We ran DFT-PBE on silica (Pna2₁, #33) (-2.25% uniaxial strain along [001]) and found that its strain energy is 1.719 meV atom⁻¹ and its applied uniaxial stress (σ > 0 for tension) is -1.511 GPa.
When InGa₃P₃As (Cm, #8) (-2% biaxial strain in the (001) plane) is calculated with PET-OMat-S (machine-learned potential), the strain energy is 7.235 meV atom⁻¹ and the half-trace of the in-plane stress tensor (compression negative) is -2.610 GPa.
We ran rigid-ion Morse (force field) on alpha-LiAlO2 (R-3m) (+1% biaxial strain in the (0001) plane) and found that its strain energy is 2.528 meV atom⁻¹ and its half-trace of the in-plane stress tensor (compression negative) is 5.014 GPa.
We ran DFT-PBEsol on YLuO₃ (P3m1, #156) (+0.8% uniaxial strain along [0001]) and found that its strain energy is 0.300 meV atom⁻¹ and its applied uniaxial stress (σ > 0 for tension) is 1.120 GPa.
When In₂GaP₃ (I4̄m2, #119) (-1% biaxial strain in the (001) plane) is calculated with SevenNet-0 (machine-learned potential), the strain energy is 1.438 meV atom⁻¹ and the half-trace of the in-plane stress tensor (compression negative) is -0.946 GPa.
When Sn9Si3O16 (C222) (-1.5% biaxial strain in the (001) plane) is calculated with PET-MAD-S 1.6 (machine-learned potential), the strain energy is 3.815 meV atom⁻¹ and the half-trace of the in-plane stress tensor (compression negative) is -2.886 GPa.
We ran PET-OMAD-S+D3(BJ) (machine-learned potential) on MgHg₂SeTe₂ (P3m1, #156) (+2.25% shear strain between [0001] and [11-20]) and found that its strain energy is 0.440 meV atom⁻¹ and its τ_shear is 0.202 GPa.
We ran HSEsol on ScGaP₂O₈ (P4̄, #81) (-1% biaxial strain in the (001) plane) (remark: doubtful: it includes the strain energy of another functional's geometry) and found that its strain energy is 0.537 meV atom⁻¹.
We ran PET-MAD-S 1.6 (machine-learned potential) on Ba₂TiSnO₆ (P4/mmm, #123) (+2.4% uniaxial strain along [001], other dimensions held) and found that its strain energy is 6.534 meV atom⁻¹ and its applied uniaxial stress (σ > 0 for tension) is 6.206 GPa.
When Fe6CoNi (Amm2) (-0.5% biaxial strain in the (001) plane) is calculated with PET-OMat-S (machine-learned potential), the strain energy is 0.567 meV atom⁻¹ and the half-trace of the in-plane stress tensor (compression negative) is -1.593 GPa.
We ran GFN1-xTB (tight binding) on beta-silicon nitride (P6₃/m, #176) (+2.4% biaxial strain in the (0001) plane, other dimensions held) and found that its strain energy is 18.58 meV atom⁻¹ and its half-trace of the in-plane stress tensor (compression negative) is 10.41 GPa.
We ran PET-OMat-S+D3(BJ) (machine-learned potential) on selenium (P3₁21, #152) (+2.4% biaxial strain in the (0001) plane) and found that its strain energy is 2.618 meV atom⁻¹ and its half-trace of the in-plane stress tensor (compression negative) is 0.684 GPa.
When RuPt₄ (I4/mmm, #139) (-0.75% biaxial strain in the (001) plane) is calculated with SevenNet-0 (machine-learned potential), the strain energy is 1.048 meV atom⁻¹ and the half-trace of the in-plane stress tensor (compression negative) is -1.462 GPa.
When SnGe₂SiO₈ (Pm, #6) (-1.5% uniaxial strain along [010]) is calculated with MACE-MPA-0 (machine-learned potential), the strain energy is 2.445 meV atom⁻¹ and the applied uniaxial stress (σ > 0 for tension) is -5.275 GPa.
We ran PBE+D4 on CdZn₃Te₄ (P3m1, #156) (+1% uniaxial strain along [0001]) and found that its strain energy is 0.723 meV atom⁻¹ and its applied uniaxial stress (σ > 0 for tension) is 0.779 GPa.
When β-indium monoselenide (+1.6% biaxial strain in the (0001) plane, other dimensions held) is calculated with PBE+D3, the strain energy is 3.970 meV atom⁻¹ and the half-trace of the in-plane stress tensor (compression negative) is 1.208 GPa.
When Ag₄SbAs (P4mm, #99) (+3% uniaxial strain along [100], other dimensions held) is calculated with PET-OMat-S (machine-learned potential), the strain energy is 4.980 meV atom⁻¹ and the applied uniaxial stress (σ > 0 for tension) is 2.567 GPa.
We ran PET-OMat-S (machine-learned potential) on ScHf₂TaO₈ (I4̄, #82) (+1% biaxial strain in the (001) plane) and found that its strain energy is 3.061 meV atom⁻¹ and its half-trace of the in-plane stress tensor (compression negative) is 4.321 GPa.
When wurtzite cadmium telluride (P6₃mc, #186) (-0.5% uniaxial strain along [0001]) is calculated with DFT-PBE, the strain energy is 0.188 meV atom⁻¹ and the applied uniaxial stress (σ > 0 for tension) is -0.252 GPa.
We ran MACE-MPA-0 (machine-learned potential) on spinel cobalt rhodite (-1% biaxial strain in the (001) plane) and found that its strain energy is 1.216 meV atom⁻¹ and its half-trace of the in-plane stress tensor (compression negative) is -1.738 GPa.
We ran SevenNet-0 (machine-learned potential) on LuYIn4Ga2 (Pmm2) (+1% biaxial strain in the (001) plane) and found that its strain energy is 0.422 meV atom⁻¹ and its half-trace of the in-plane stress tensor (compression negative) is 0.296 GPa.
When Ge₁₃Si (R3m, #160) (+3% biaxial strain in the (10-10) plane) is calculated with DFT-r2SCAN, the strain energy is 19.98 meV atom⁻¹ and the half-trace of the in-plane stress tensor (compression negative) is 4.397 GPa.
When SiGe (P3m1, #156) (+1% biaxial strain in the (0001) plane) is calculated with GFN1-xTB (tight binding), the strain energy is 2.274 meV atom⁻¹ and the half-trace of the in-plane stress tensor (compression negative) is 1.565 GPa.
When a sheet of WMoO6 (-2% biaxial strain in its plane) is calculated with PET-OMAD-S (machine-learned potential) (remark: doubtful), the strain energy is 10.94 meV atom⁻¹ and the average in-plane stress (tensile positive) is -5.393 N/m.